- Si(110), with one H on each top Si atom, then modified (added HCl: 3.2 per nm²), recoil ejection of Cl from the surface, kick along the outward normal to the Cl atom, which has 1 Cl-Si bond to the surface and is outermost, 1.25 nm² cell at 0 K: r2SCAN (remark: this method missed its lab check on differences between elements' cohesive energies) single-point removal energy of neutral Cl with no geometry optimization 4.49 eV
- amorphous HfO2 surface with 6.7 nm⁻² OH, modified by OH→F replacement at 1.7 nm⁻², recoil ejection of HfF from the surface, whole HfF group kicked along the outward surface normal, 5 Hf–O bonds to the surface, group's Hf atom 3.22 Å below the topmost atom, 1.19 nm² cell, 0 K: RPBE on r2SCAN geometries (remark: not checked against measurements; a learned potential made the glass) unrelaxed removal energy of neutral HfF (all atoms fixed) 17.44 eV
- Si0.5Ge0.5(100)-(2×1), with one H on each dimer atom, then modified (H replaced by Cl: 6.5 per nm²), recoil ejection of GeCl from the surface, kick along the outward normal to the group GeCl as a whole, which has 2 Ge-Ge and 1 Ge-Si bonds to the surface and whose Ge lies 2.05 Å below the highest atom, 1.22 nm² cell at 0 K: r2SCAN (remark: not checked against measurements) unrelaxed removal energy of neutral GeCl (all atoms fixed) 5.07 eV
- rearranged form of amorphous Al2O3 with OH, then modified (added HF: 5.4 per nm²), recoil ejection of H2O from the surface, kick along the outward normal to the group H2O as a whole, which has no covalent bonds to the surface and whose O lies 0.96 Å below the highest atom, 1.11 nm² cell at 0 K: PBEsol on r2SCAN geometries (remark: not checked against measurements; a learned potential made the glass) unrelaxed removal energy of neutral H2O (all atoms fixed) 1.25 eV
- surface obtained by adding 11.2 O atoms per nm² to the bare (100) face of TiN, recoil ejection of Ti from the surface, 0 K, 0.71 nm² cell, Ti kicked outward along the normal, 1 Ti-N and 4 Ti-O bonds to the surface, 0.42 Å below the topmost atom: PBEsol on r2SCAN geometries (remark: not checked against measurements; the free atom's calculated spin isn't the real one's) single-point removal energy of neutral Ti with no geometry optimization 19.29 eV
- amorphous SiO2 bearing OH, reconstructed and then loaded with 4.1 HCl per square nanometre, recoil ejection of SiCl2 from the surface, whole SiCl2 group kicked along the outward surface normal, 2 Si–O bonds to the surface, group's Si atom 2.29 Å below the topmost atom, 1.45 nm² cell, 0 K: RPBE on r2SCAN geometries (remark: not checked against measurements; a learned potential made the glass) unrelaxed removal energy of neutral SiCl2 (all atoms fixed) 9.07 eV
- Cl-dosed single-layer MoS2, 8.6 Cl per nm², recoil ejection of MoCl5 from the surface, MoCl5 launched as a whole along the outward normal, its Mo having 1 bond to surface S and lying 1.66 Å below the outermost atom, 1.40 nm² surface cell, T = 0 K: PBEsol on r2SCAN geometries (remark: not checked against measurements) unrelaxed removal energy of neutral MoCl5 (all atoms fixed) 1.87 eV
- Cl-modified Mo(100) (1.3 Cl nm⁻² added to the bare surface), recoil ejection of MoCl from the surface, kick along the outward normal to the group MoCl as a whole with ligands that it shared with its neighbours, which has 9 Mo-Mo and 1 Cl-Mo bonds to the surface and whose Mo lies 2.11 Å below the highest atom, 0.79 nm² cell at 0 K: PBEsol on r2SCAN geometries (remark: the same calculation in r2SCAN missed its lab check on differences between elements' cohesive energies) unrelaxed removal energy of neutral MoCl (all atoms fixed) 8.97 eV